crystal & space group & system & method & remark & result \\
\hline
monoclinic HfO2 & P21/c & Sr on Hf's site next to interstitial Li, charge 0, spin 1/2, about C1 symmetry, nucleus: O with 3 Hf at 2.03 to 2.13 Å, 2.77 Å from the atom with the most spin & PBEsol on HSE06 geometries & this charge is never the stable one; the sign means little, as η is near 1 & ¹⁷O nuclear quadrupole coupling e²Qq/h -0.54 MHz \\
the product complex of the gas-phase ligand exchange SiH2(CH3)(N(CH3)2) + Al(CH3)3 → SiH(CH3)2(N(CH3)2) + AlH(CH3)2 & - & singlet & ωB97X-D3(BJ) & - & ΔS(298 K, 1 bar) relative to separated reactants -207.1 J/(mol K); nitrogen–aluminum interatomic distance for the additional bond joining the reactants 2.06 Å; Mayer bond order (MBO) of the additional N–Al bond linking the reactants 0.45; q_Hirshfeld (first reactant fragment) 0.16 e \\
polar orthorhombic (Pca21) Hf0.25Zr0.75O2 with Ba on 6.25% of the cation sites and compensating vacancies on 3.12% of the O sites & - & stress-free, one quasi-random Zr23Hf7Ba2O62 cell, uniform polarization reversal with oxygen crossing the cation planes, through Pbcm & DFT (LDA) & the same calculation in r2SCAN+rVV10 missed its lab check; real films switch at far lower fields & E_c,int from the path's maximum slope, forward direction 16.5 MV/cm; intrinsic E_c from the steepest slope of the path (backward) 16.4 MV/cm \\
F-modified Si(100) (16.9 F atoms/nm² added to the clean p(2×2) buckled-dimer surface) & - & recoil ejection of F from the surface, primary knock-on atom F in the topmost position, 1 F–Si bond to the slab, directed along the normal toward vacuum, 1.18 nm² cell, 0 K & HSE06 on r2SCAN geometries & the same calculation in r2SCAN missed its lab check on differences between elements' cohesive energies & energy required to fully detach neutral F without re-optimisation of any atomic positions 6.50 eV \\
SiF2 adsorbed on Si-terminated ZrSi2(021) (axes c < a < b) & - & - & RPBE//rev-vdW-DF2 & the same calculation in rev-vdW-DF2 missed its lab check on binding energies & harmonic ΔG_ads at 200 °C, 10 Pa -0.42 eV; harmonic ΔG_ads at 300 °C, 10 Pa -0.17 eV; harmonic ΔG_ads at 400 °C, 10 Pa 0.08 eV \\
bare β-Si3N4(0001) & - & F atom (bonded to S; one of 5 alike) of intact adsorbed SF6, coverage 0.67 per nm² & r2SCAN+rVV10 & the surface is metastable, as it has a lower form; at best metastable, as a reacted form is lower & bond distance R(F–S) 1.55 Å; Δz above the uppermost heavy atom of the adsorbate-free surface 2.1 Å \\
the reaction SiHCl3* → SiCl3* + H* on Si-terminated NbSi2(10-12) precovered with 9.1 Cl per nm² & - & 1.53 nm² cell & rev-vdW-DF2 & this method missed its lab check on clean surfaces' barriers; the layer has a lower arrangement that the search missed; the surface itself rearranges; counts from the reactant's rearranged layer; the top may be too high, as its layer is in a higher form than the reactant's; the search may have missed a lower arrangement of the layer; may include a further rebuilding of the surface; the clean surface's value is doubtful & transition-state destabilisation relative to the clean surface, both energies referenced to the gas (positive = less stable) 1.65 eV \\
amorphous In-Ga oxide (In:Ga = 2:1) & - & In atom (bonded to 6 O at 2.08 to 2.41 Å), defect-free, quenched sample 7 & LAK on r2SCAN geometries & such values missed their lab check, which had only other elements; a learned potential made the glass & ¹¹⁵In C_Q -221 MHz \\
non-crystalline In–Ga–Zn oxide with [In]:[Ga]:[Zn] = 1:2:1 & - & O atom (bonded to 1 In, 1 Ga and 1 Zn; to 1 In and 2 Ga without the defect; 3.70 Å from the defect) at interstitial H (charge -1; as a hydroxyl; nearest metals Zn at 2.3 Å, Ga at 2.6 Å, In at 2.7 Å, In at 2.7 Å and In at 2.8 Å) & DFT-r2SCAN & such values missed their lab check; a learned potential made the glass; metals trap two of the electrons, and in HSE06 such forms are almost never as stable as charge +1; includes a lasting rearrangement of the glass & ¹⁷O C_Q 5.57 MHz; asymmetry η_Q of the quadrupole coupling tensor 0.35 \\
intergranular diffusion of nitrogen along the Σ5(210)[001] symmetrical tilt boundary of bcc molybdenum & - & - & DFT-r2SCAN & this method missed its lab check & energy of substitutional N relative to the lowest-energy N configuration there 0.34 eV; energy penalty for interstitial occupancy by N relative to its most stable state there 0.00 eV \\
gas-phase dissociation TeH(hmds) → Te(hmds) + H & - & hmds: bis(trimethylsilyl)amido & r2SCAN-D4//ωB97X-D3(BJ) & not checked against measurements & D_0 2.48 eV \\
diamond (C) & - & nearest-neighbor O_{C}–Mg_{C} pair, charge -1, spin 1/2, about Cs symmetry, nucleus: O with 2 C at 1.42 Å and 1 Mg at 1.75 Å, part of the defect, 2.06 Å from the atom with the most spin & DFT-HSE06 & - & smallest-magnitude principal value of the ¹⁷O hyperfine tensor -180 MHz; intermediate-magnitude principal value of the ¹⁷O hyperfine tensor -180 MHz; largest-magnitude principal value of the ¹⁷O hyperfine tensor -219 MHz; core-polarization contribution to the ¹⁷O isotropic hyperfine coupling constant 7.10 MHz \\
non-crystalline In–Ga–Zn oxide with [In]:[Ga]:[Zn] = 2:1:2 & - & Ga atom (bonded to 5 O; to 4 O without the defect; 3.01 Å from the defect) at an O vacancy (charge +2; the missing O was bonded to 2 In, 1 Ga and 1 Zn; nearest metals Ga at 2.1 Å, Zn at 2.4 Å, In at 2.4 Å, In at 2.7 Å and Ga at 3.0 Å) & HSE06 on r2SCAN geometries & such values missed their lab check; a learned potential made the glass; includes a lasting rearrangement of the glass & ⁷¹Ga QCC (C_Q) -13.8 MHz \\
cubic O3Y2 & No. 206 & nearest-neighbor H_{i}–Ge_{Y} pair, charge +2, on the Y site with 6 O at 2.25 to 2.33 Å, atom: O with 1 H at 0.99 Å, 3 Y at 2.28 to 2.33 Å and 1 O at 2.61 Å, 1.0 Å from the defect & PBEsol ΔSCF on r2SCAN geometries & such values missed their lab check & ΔBE(O 1s) vs. defect-free bulk 2.39 eV \\
CTa & No. 225 & shear plane (001), shear direction [110], remaining stresses zero & DFT-r2SCAN & - & lowest Christoffel eigenvalue ρv² over all propagation directions at 14% shear strain 156.2 GPa; lowest Christoffel eigenvalue ρv² over all propagation directions at 17.5% shear strain 115.8 GPa \\
adsorbate-free Si0.5Ge0.5(100) with p(2×2) dimer buckling & - & one impact of a neutral 35 eV Ar atom, incidence angle 0° from the normal, aiming point displaced 0.1 Å from the centre of the widest gap between the outermost atoms, closest approach of the incident line 0.51 Å to Ge 2.9 Å down and 1.52 Å to Ge 4.3 Å down from the top, substrate temperature 0 K, at the moment of largest force on the projectile & r2SCAN molecular dynamics & one trajectory, not a mean & force acting on the projectile 52.2 eV/Å; distance from the impinging particle to its closest germanium neighbor 1.51 Å; projectile position along the inward surface normal, with the highest host atom as zero 1.71 Å; E_kin,proj 7.96 eV \\